Simulation summary

Task: estimate the HSE result for ScZrMo4 [F-43m].
Answer: mean atomic volume 17.9 Å³/atom

Task: estimate the r2SCAN-L result for Co2SnSi2 [P-3m1].
Answer: mean atomic volume 14.0 Å³/atom